First-principles data

Σ3 (111)[1-10] symmetric tilt grain boundary in CsCl-type NiAl; LAK + Landauer transport (remark: the same calculation in r2SCAN missed its lab check on pure metals' clean boundaries); specific resistance: 0.718 fΩ m²; mean electron reflection probability: 43.6 %; Landauer conductance per area: 0.6073 ×10¹⁵ S/m²
asymmetric 67° (-4 7 -1)/(1 -6 13) interface in a bicrystal of C11b MoSi2; PBEsol + Landauer transport (remark: the same calculation in r2SCAN missed its lab check on pure metals' clean boundaries; a form of nearly equal energy has another resistance; sensitive to the cell, as the crystal has few channels); specific resistance: 47.0 fΩ m²; mean electron reflection probability (incident from the (-4 7 -1) grain): 85.0 %; mean electron reflection probability (incident from the (1 -6 13) grain): 87.9 %; Landauer conductance per area: 0.01840 ×10¹⁵ S/m²
Σ53 (6-41)[11-2] symmetric tilt grain boundary in CsCl-type RhAl; r2SCAN + Landauer transport (remark: this method missed its lab check on pure metals' clean boundaries; may not be converged); specific resistance: 3.50 fΩ m²; mean electron reflection probability: 59.8 %; Landauer conductance per area: 0.1709 ×10¹⁵ S/m²
the fcc Cu(111) / Sc-terminated C15 Al2Sc(111) junction, listed from the bottom up, matched at 4:1 surface cells, strained by up to 2.8%, close-packed rows parallel; PBEsol + Landauer transport (remark: the same calculation in r2SCAN missed its lab check on sharp joins of pure metals; an idealized interface); specific resistance: 1.44 fΩ m²; mean electron reflection probability (incident from the lower Cu): 68.0 %; mean electron reflection probability (incident from the upper Al2Sc): 34.1 %; Landauer conductance per area: 0.3545 ×10¹⁵ S/m²
NiSi(010) (MnP-type) / TaN(111) (rock-salt, 7 atomic layers, Ta-terminated) / NiSi(010) (MnP-type) stack, bottom layer first, near-coincidence cell with 3, 10 and 3 surface unit cells, strain no more than 2.3%, twist angles between neighbouring crystals' close-packed directions θ1 = 7°, θ2 = 7°; r2SCAN + Landauer transport (remark: this method missed its lab check on sharp joins of pure metals; an idealized interface; a lower structure may exist); specific resistance: 3.49 fΩ m²; mean electron reflection probability: 65.8 %; Landauer conductance per area: 0.1887 ×10¹⁵ S/m²
the MnP-type PtSi(010) / 7.5 Cl atoms per nm² / MnP-type PtSi(010) junction, listed from the bottom up, close-packed rows parallel; LAK + Landauer transport (remark: the same calculation in r2SCAN missed its lab check on sharp joins of pure metals; an idealized interface; a lower structure may exist); specific resistance: 12.5 fΩ m²; mean electron reflection probability: 84.2 %; Landauer conductance per area: 0.06725 ×10¹⁵ S/m²
junction formed by CsCl-type ScAl(110) on bcc Mo(110), stacking from bottom to top, 9:4 coincidence cell, strain ≤ 0.4%, close-packed rows rotated by 19° from one crystal to the next; PBEsol + Landauer transport (remark: the same calculation in r2SCAN missed its lab check on sharp joins of pure metals; an idealized interface); specific resistance: 3.17 fΩ m²; mean electron reflection probability (incident from the lower Mo): 83.1 %; mean electron reflection probability (incident from the upper ScAl): 46.7 %; Landauer conductance per area: 0.2046 ×10¹⁵ S/m²
the fcc Cu(001) / fcc Ir(001) junction, listed from the bottom up, coherent, strained by up to 3.8%, close-packed rows parallel; r2SCAN + Landauer transport (remark: this method missed its lab check; an idealized interface); specific resistance: 0.635 fΩ m²; mean electron reflection probability (incident from the lower Cu): 30.6 %; mean electron reflection probability (incident from the upper Ir): 65.5 %; Landauer conductance per area: 0.7570 ×10¹⁵ S/m²
asymmetrical 22° grain boundary (10 -9 -1 7)/(5 -11 6 7) of hcp Ru; PBEsol + Landauer transport (remark: the same calculation in r2SCAN missed its lab check); specific resistance: 0.667 fΩ m²; mean electron reflection probability (incident from the (10 -9 -1 7) grain): 50.8 %; mean electron reflection probability (incident from the (5 -11 6 7) grain): 51.9 %; Landauer conductance per area: 0.7691 ×10¹⁵ S/m²
CsCl-type NiAl(110) / about 10 Å of melt-quenched TaN / CsCl-type NiAl(110) junction, lowest-E of 3 small models, layers in order from the bottom up, parallel close-packed rows; r2SCAN + Landauer transport (remark: this method missed its lab check on sharp joins of pure metals; a learned potential made the glass); specific resistance: 3.60 fΩ m²; mean electron reflection probability: 78.8 %; Landauer conductance per area: 0.2190 ×10¹⁵ S/m²
Ru(0001)/a-TiO/Ru(0001) sandwich with a roughly 4 Å melt-quenched TiO layer between hcp Ru electrodes, lowest-E of 3 small models, layers in order from the bottom up, parallel close-packed rows; r2SCAN + Landauer transport (remark: this method missed its lab check on sharp joins of pure metals; a learned potential made the glass); specific resistance: 5.76 fΩ m²; mean electron reflection probability: 90.7 %; Landauer conductance per area: 0.1575 ×10¹⁵ S/m²
[1-10] asymmetric tilt boundary Σ3(11 11 -4)/(1 1 16) in BCC W; r2SCAN + Landauer transport (remark: this method missed its lab check; may not be converged); specific resistance: 1.67 fΩ m²; mean electron reflection probability (incident from the (11 11 -4) grain): 57.3 %; mean electron reflection probability (incident from the (1 1 16) grain): 60.2 %; Landauer conductance per area: 0.3515 ×10¹⁵ S/m²